First-principles data

[DFT-r2SCAN] ordered Mg0.4Cd0.6Se0.2Te0.8 (space group Cm, No. 8): mean first-shell distance at the Mg site = 2.933 angstrom
[DFT-r2SCAN] Nb3TiC2Ge2 (space group P3m1): length of lattice vector a = 3.200 angstrom, c-axis length = 12.71 angstrom, density ρ = 7.303 g/cm^3, mean nearest-neighbor separation = 2.316 angstrom
[DFT-r2SCAN] V6WFe (space group P4/mmm, No. 123): density ρ = 8.642 g/cm^3, mean nearest-neighbor separation = 2.556 angstrom, length of lattice vector a = 4.183 angstrom, c-axis length = 5.988 angstrom, average nearest-neighbor distance at the 8-coordinate Fe site = 2.540 angstrom
[PET-OMat-S (machine-learned potential)] CsIn4I5 (space group R-3m, No. 166) (remark: without LO-TO splitting): ω_max(Γ) = 85 cm⁻¹
[AM05] Y2Ir4InGe3 (space group P-4m2, No. 115) (remark: doubtful: it includes the strain energy of another functional's geometry): E_form = -0.66 eV atom⁻¹
[PET-MAD-S 1.6 (machine-learned potential)] CuAg3Cd2Ge2S4Se4 (space group C2, No. 5): E_form = -0.42 eV atom⁻¹
[HSE03] CoAg2Cu2Al5 (space group Cm, No. 8): calculated band-gap energy = 0.00 eV
[DFT-HSE06] Ge2BiSbS6 (space group Cm): calculated band-gap energy = 1.09 eV
[DD-RSH-CAM] cuprous cyanide (CuCN) (space group P6mm, No. 183), in the AuCN lattice: calculated band-gap energy = 4.59 eV
[HSEsol] Zr5CdPb3 (space group P63/mcm): calculated band-gap energy = 0.00 eV
[PET-MAD-S 1.6 (machine-learned potential)] MgSiCl6 (space group R-3, No. 148): elastic stiffness coefficient c44 = 30.20 GPa, νH = 0.202, speed of sound (longitudinal, polycrystalline) = 5.241 km s⁻¹, transverse elastic wave velocity in the polycrystal = 3.202 km s⁻¹, Debye temperature from elastic wave velocities = 381.1 K
[DFT-r2SCAN] MgSn3S2Se2 (space group R-3m, No. 166): mean density of states in a window of roughly ±0.2 eV centred on EF = 0.033 states/eV per atom
[DFT-PBEsol] Ag2Rh5 (space group I4/mmm, No. 139): elastic stiffness coefficient c33 = 292.6 GPa, elastic stiffness coefficient c44 = 105.3 GPa, νH = 0.298, speed of sound (longitudinal, polycrystalline) = 5.402 km s⁻¹, transverse elastic wave velocity in the polycrystal = 2.900 km s⁻¹, Debye temperature from elastic wave velocities = 396.6 K
[DFT-PBEsol] Rb2CuPo2 (space group Ibam), +1.5% biaxial strain in the (001) plane: cell volume per atom = 39.6 Å³/atom
[PET-MAD-S 1.6 (machine-learned potential)] WMo4Si3 (space group I4/mcm, No. 140) (remark: without LO-TO splitting): ω_max(Γ) = 446 cm⁻¹
[DFT-r2SCAN] CoPdZrSi2 (space group F222), F222 order: cell volume per atom = 14.5 Å³/atom
[DFT-PBEsol] Y5Si3 (space group P63/mcm): E_form = -0.77 eV atom⁻¹
[DFT-PBEsol] LaGaN2 (space group P3121): orientationally averaged effective hole mass (harmonic average) = 1.261 m0
[optB88-vdW] germanium(IV) selenide (GeSe2) (space group P-3m1, No. 164) (remark: doubtful: it includes the strain energy of another functional's geometry): E_form = -0.09 eV atom⁻¹ [measured: GeSe2 (phase not stated): formation enthalpy -90 kJ/mol (298 K)]
[SG4] NiCu7 (space group I4/mmm, No. 139): mean density of states in a window of roughly ±0.2 eV centred on EF = 0.388 states/eV per atom, modulus of rigidity (Hill average) = 64.35 GPa, Hill-averaged Young's modulus = 171.7 GPa, elastic stiffness coefficient c11 = 218.4 GPa, elastic stiffness coefficient c12 = 145.0 GPa, elastic stiffness coefficient c13 = 153.6 GPa
[DFT-PBEsol] Ba2AgPd3Zn4 (space group C222, No. 21): calculated band-gap energy = 0.00 eV
[HSE12s] Li2RhGa (space group F-43m, No. 216), (001)-plane biaxial strain: +2.4%: calculated band-gap energy = 0.00 eV
[DFT-PBEsol] MgGeTeO6 (space group P312, No. 149): elastic stiffness coefficient c33 = 161.2 GPa, elastic stiffness coefficient c44 = 55.35 GPa, νH = 0.266, speed of sound (longitudinal, polycrystalline) = 6.467 km s⁻¹, transverse elastic wave velocity in the polycrystal = 3.649 km s⁻¹, Debye temperature from elastic wave velocities = 545.2 K
[DFT-r2SCAN] CoFe7 (space group Fm-3m, No. 225): E_form = 0.09 eV atom⁻¹
[PET-OMat-S (machine-learned potential)] Na2HgSnCl6 (space group R3, No. 146): lowest ω_opt(Γ) (< 0 if imaginary) = 46.49 cm⁻¹
[DFT-HSE06] URuSb2 (space group P4/nmm, No. 129): net magnetization = 0.51 μ_B/atom
[DFT-r2SCAN] Cu2Te2Se (space group C2/m): E_form = -0.01 eV atom⁻¹
[DFT-PBEsol] Co4CuSn5 (space group P4/mmm, No. 123): net magnetization = 0.23 μ_B/atom
[DSH] zinc-blende magnesium selenide, +3% equibiaxial strain in (001), other strain components zero: lowest photon energy hν with α ≥ 10 μm⁻¹ = 5.036 eV, optical reflectivity at a wavelength of 589 nm = 11.74 %, RI at 589 nm = 2.042, k (589 nm) = 0.000, RI at 193 nm = 3.118, k (193 nm) = 1.087 [measured: unstrained MgSe (phase not stated): refractive index 2.42 (at 589 nm)]
[rev-vdW-DF2] manganese disulphide (MnS2) (space group P63mc, No. 186), (0001)-plane biaxial strain: -1.2%: (0001) out-of-plane strain = 2.503 %
[DFT-r2SCAN] ZrPtNi3Pd (space group Cc, No. 9): cell volume per atom = 13.6 Å³/atom
[DFT-r2SCAN] Mo3Pt5 (space group Cmmm, No. 65): density ρ = 17.23 g/cm^3, mean nearest-neighbor separation = 2.727 angstrom, length of lattice vector a = 7.779 angstrom, lattice constant b = 8.127 angstrom, c-axis length = 3.852 angstrom, shortest Pt–X distance (X any atom) = 2.737 angstrom